Simulation summary

Al1 C1 Nb1 Zr1 (P-3m1) was studied in r²SCAN, where its basal-plane resistivity due to electron-phonon scattering at 300 K equals 33.17 uOhm cm, its ρph(300 K) along c equals 59.01 uOhm cm, its EPC constant λ equals 0.352 and its electron MFP at 300 K equals 7.311 nm.
Within r²SCAN, In1 Rh3 Zn2 (P4/mmm) is found to have a basal-plane resistivity due to electron-phonon scattering at 300 K of 4.013 uOhm cm, a ρph(300 K) along c of 5.190 uOhm cm, an EPC constant λ of 0.124 and an electron MFP at 300 K of 26.68 nm.